DFT results

| Formula | Case | Theory | Remark | Result |
|---|---|---|---|---|
| CH₃C(C)CH₃ adsorbed on the Al/Ru termination of RuAl(110) | - | optB88-vdW//rev-vdW-DF2 | the same calculation in rev-vdW-DF2 missed its lab check | formation energy w.r.t. CH₄(g) + H₂(g) 2.73 eV |
| F_i in amorphous In₂O₃ | at a site where it rests at charge -1 as a fluoride ion, with F bonded to In at 2.20 Å, In at 2.27 Å, In at 2.45 Å, In at 2.48 Å, Fermi level at the conduction band minimum, against ½F2 | HSE | a learned potential made the glass; not checked against measurements; one site in one model | defect formation energy, q = -1 -2.37 eV |
| adsorbed OH on Rh(211) with preadsorbed CH₂CHCH₂ at 2.8 per nm² | 1.07 nm² of surface per periodic cell | optB88-vdW//rev-vdW-DF2 | the same calculation in rev-vdW-DF2 missed its lab check on clean surfaces | formation energy w.r.t. H₂O(g) + H₂(g) -0.33 eV; adsorption energy penalty vs. the clean surface (positive = weaker binding) 0.29 eV |
| O interstitial (O_i) near the interface, m-HfO₂(001) on a-SiO₂ | 2.1 Å into the monoclinic HfO2 from interface 1, bonded to 1 O at charge +2, bonded to 1 Hf + 2 Si at charge -2, Fermi level at the VBM of monoclinic HfO2, against O2 molecules | r²SCAN | one site in one model; not checked against measurements | formation energy (q = -1) 2.26 eV |
| Hf(HN(CH3)2)(N(CH3)2)Cp(NH) adsorbed on Hf/N-terminated HfN(100) | - | rev-vdW-DF2 | this method missed its lab check; some starts fell apart, so it may be short-lived | formation energy taking Hf(s), CH₄(g), NH₃(g) and H₂(g) as the reference states 4.71 eV |
| C interstitial near the nitrided SiO₂/4H-SiC interface on the polar faces | 0.6 Å into the amorphous SiO2 from interface 2, the C face, (000-1), of 4H-SiC against nitrided SiO2, bonded to 2 C at charge +2, bonded to 1 C + 3 Si at charge -2, Fermi level at the VBM of 4H-SiC, against graphite | HSE | one site in one model; includes a wider rearrangement of the stack; its depth differs with its charge; not checked against measurements | formation energy (q = +2) 1.05 eV; formation energy (q = -1) 4.94 eV |
| V_O near the SiO₂/Si(110) interface | 0.7 Å deep in amorphous SiO₂ measured from interface 1, site bonded to 2 Si atoms, Fermi level at the VBM of Si, O₂ molecules as reservoir | HSE | one site in one model; not checked against measurements | formation energy (q = 0) 4.95 eV |
| SiF3 adsorbed on Si-terminated IrSi(011) (axes b < a < c) precovered with 5.1 Cl per nm² | 1.57 nm² cell | rev-vdW-DF2 | this method missed its lab check on clean surfaces | ΔEf (vs. HF(g), SiH₄(g), H₂(g)) -4.48 eV; adsorption energy penalty vs. the clean surface (positive = weaker binding) 0.60 eV |
| an O vacancy in amorphous In-Zn oxide (In:Zn = 1:1) | mean over 7 sites with 2 In + 2 Zn around the O site, Fermi level at the conduction band minimum, against ½O2 | HSE | a learned potential made the glass; not checked against measurements | defect formation energy, q = +2 2.40 eV |
| Ir(100) with adsorbed CH₂CC(O)O | - | r2SCAN+rVV10//rev-vdW-DF2 | the same calculation in rev-vdW-DF2 missed its lab check | ΔEf (vs. CH₄(g), H₂O(g), H₂(g)) 3.36 eV |
| CHCCHCHC(ads) on Ni₂Al₃(101̄1) with Al termination | - | optB88-vdW//rev-vdW-DF2 | the same calculation in rev-vdW-DF2 missed its lab check | formation energy w.r.t. CH₄(g) + H₂(g) 5.09 eV |
| adsorbed CH₂CH₂OH on Ru(0001) bearing 0.6 preadsorbed 4-isopropyltoluene (p-cymene) molecules per nm² | 1.59 nm² cell, cymene: p-cymene | optB88-vdW//rev-vdW-DF2 | the same calculation in rev-vdW-DF2 missed its lab check on clean surfaces | ΔEf (vs. CH₄(g), H₂O(g), H₂(g)) 1.33 eV |
| interstitial H near the interface of HfSiO4 on Si(001) | 0.2 Å into the amorphous HfSiO4 from interface 2, the lower (001) face of Si against HfSiO4, bonded to 2 Si at charge +1, bonded to 1 Si at charge -1, Fermi level at the VBM of Si, against H2 molecules | HISS | one site in one model; not checked against measurements | formation energy (q = +1) -0.07 eV; formation energy (q = 0) 0.53 eV; formation energy (q = -1) 1.59 eV |
| CH₃CC* on Al/Rh-terminated RhAl(110) precovered with 15.8 Al*/nm² | 1.01 nm² of surface per periodic cell | r2SCAN+rVV10//rev-vdW-DF2 | the same calculation in rev-vdW-DF2 missed its lab check on clean surfaces; the surface itself rearranges | formation energy w.r.t. CH₄(g) + H₂(g) 4.52 eV; adsorption energy penalty vs. the clean surface (positive = weaker binding) 0.76 eV |
| Si vacancy near the Al₂O₃/4H-SiC(0001) interface | 0.8 Å into the 4H-SiC from interface 1, the Si face, (0001), of 4H-SiC against Al2O3, at a site bonded to 3 C + 1 O, Fermi level at the VBM of 4H-SiC, against Si | r²SCAN | one site in one model; the defect moves or rebonds away from this site; not converged with the cell's size; not checked against measurements | formation energy (q = -3) 10.77 eV; formation energy (q = -4) 11.94 eV |
| Hf(CH₃O)(CH₃) adsorbed on the Si-terminated HfSi(210) surface (b < c < a) | - | r2SCAN+rVV10//rev-vdW-DF2 | the same calculation in rev-vdW-DF2 missed its lab check | formation energy taking Hf(s), CH₄(g), H₂O(g) and H₂(g) as the reference states -0.47 eV |